Computed values

Compound  Symmetry  Functional  Remark  Result
wurtzite MgTe  -  r²SCAN+rVV10  -  percentage lattice strain Δa/a at 1% volume dilatation 0.34; percentage lattice strain Δc/c at 1% volume dilatation 0.33
Mn2K3Cl7  I4/mmm  r²SCAN+U+rVV10  -  percentage lattice strain Δa/a at 1% volume dilatation 0.33; percentage lattice strain Δc/c at 1% volume dilatation 0.33
tetragonal ZnNi  -  r2SCAN  -  percentage lattice strain Δa/a at 1% volume dilatation 0.32; percentage lattice strain Δc/c at 1% volume dilatation 0.36
In4Ba  I4/mmm  r2SCAN  In frozen waves, with the same functional and other k-points, the mode nearest to the one at 1i cm⁻¹ lies at 10, so that frequency is doubtful  percentage lattice strain Δa/a at 1% volume dilatation 0.38; percentage lattice strain Δc/c at 1% volume dilatation 0.24
GeAsSe  C2/m  r²SCAN+rVV10  -  percentage lattice strain Δa/a at 1% volume dilatation 0.60; percentage b-axis strain at 1% volumetric strain 0.14; percentage lattice strain Δc/c at 1% volume dilatation 0.28
Al3RuSc2  P63/mmc  r2SCAN  -  percentage lattice strain Δa/a at 1% volume dilatation 0.37; percentage lattice strain Δc/c at 1% volume dilatation 0.26
GaGd3O6  Cmc21  r2SCAN  -  percentage lattice strain Δa/a at 1% volume dilatation 0.36; percentage b-axis strain at 1% volumetric strain 0.38; percentage lattice strain Δc/c at 1% volume dilatation 0.25
Ba2LaTaO6  C2/m  r2SCAN  -  percentage lattice strain Δa/a at 1% volume dilatation 0.34; percentage b-axis strain at 1% volumetric strain 0.38; percentage lattice strain Δc/c at 1% volume dilatation 0.25